Simulation summary

Crystal & Space group & System & Functional & Remark & Electron-phonon resistivity at 300 K [μΩ cm] \\
\hline
Al$_{2}$Pd$_{4}$Mg$_{3}$ & P$\bar{3}$m1 & - & PBEsol & - & 8.8 \\
Al$_{6}$VHf & P4/mmm & - & PBEsol & - & 20.0 \\
Cu$_{2}$LiSi & Fm$\bar{3}$m & - & PBEsol & - & 5.2 \\
MoTiN$_{2}$ & P312 & - & r2SCAN & - & 81.4 \\
PtTi$_{4}$ & R$\bar{3}$m & - & r2SCAN & - & 58.7 \\
Al$_{3}$Cu$_{3}$NbTi & P4mm & - & r2SCAN & - & 66.0 \\
Ru$_{2}$SrGeAs & I4mm & - & r2SCAN & - & 24.8 \\
LaScPt2Zn & I-4m2 & - & PBEsol & - & 52.8 \\
Sc4O & Pm-3m & - & PBEsol & doubtful & 75.7 \\
AlPt$_{2}$ScCa & I$\bar{4}$m2 & - & r2SCAN & - & 22.3 \\
Ca5Ga & P4/mmm & - & r2SCAN & - & 19.3 \\
Al$_{3}$Ru$_{2}$ & I4/mmm & - & PBEsol & - & 8.8 \\
AlGa$_{2}$N$_{2}$P & P3m1 & +2% biaxial strain in the (11-20) plane & r2SCAN & doubtful & 26.3 \\
AgMg$_{3}$Ca$_{2}$ & R$\bar{3}$m & - & PBEsol & - & 9.9 \\
Sn$_{2}$YMg & I4/mmm & - & r2SCAN & - & 21.6 \\
PtTiSi & P6$_{3}$mc & on the lattice of TiCoSi & r2SCAN & - & 37.0 \\
Mo$_{2}$W$_{3}$Ta$_{2}$ & R$\bar{3}$m & - & r2SCAN & - & 5.5 \\
Ti2W3N5 & P-6m2 & - & PBEsol & - & 47.5 \\
RhZrTa$_{4}$ & P4/mmm & - & r2SCAN & - & 41.8 \\
AgPd & Pmmn & - & PBEsol & - & 6.1 \\
TaWIr6 & P4/mmm & - & r2SCAN & - & 10.7 \\
Au$_{5}$ZrSb & P4/mmm & on the lattice of ZrPt5Sb & PBEsol & - & 19.5 \\
RhIr & P4/mmm & - & PBEsol & - & 4.9 \\
GaPdBaSi$_{2}$ & I4mm & - & PBEsol & - & 29.4 \\
PtPdLa$_{2}$ & Amm2 & - & r2SCAN & - & 21.6 \\
SnPdBaSi$_{2}$ & I4mm & on the lattice of BaPdGeSi2 & r2SCAN & - & 18.0 \\
SnSc$_{4}$N$_{2}$Se & P$\bar{6}$m2 & on the lattice of Sc4SnC2Se & r2SCAN & - & 41.4 \\
W$_{2}$NbTiN$_{4}$ & Pmm2 & - & r2SCAN & - & 69.1 \\
Y$_{2}$SrP & R$\bar{3}$m & on the lattice of CaY2P & r2SCAN & - & 79.4 \\
CuTa & P4/mmm & - & r2SCAN & - & 14.9 \\
RuLiZn2 & Fm-3m & - & r2SCAN & - & 10.7 \\
Al$_{7}$Ti & P2/m & - & PBEsol & - & 13.7 \\